Computed values

- Sb2Se3, 2D sheet: DFT-PBEsol ionisation energy 5.16 eV
- Bi2Te3, 2D sheet, -1% biaxial strain in its plane: DFT-PBEsol ionisation energy 5.34 eV
- MnBi2Te4, sheet: TPSS ionisation energy 4.87 eV
- HfSnS2Se2, sheet: DFT (r2SCAN) (remark: doubtful) ionisation energy 6.24 eV
- InCl3, 2D sheet: DFT-PBEsol ionisation energy 8.14 eV
- SnGeSe2, sheet, +4% biaxial strain in its plane: hybrid DFT (HSE06) (remark: doubtful) ionisation energy 5.33 eV
- InGaSSe, sheet: DFT (LDA) (remark: doubtful) ionisation energy 6.18 eV
- As2O3, 2D sheet: DFT-PBE ionisation energy 6.20 eV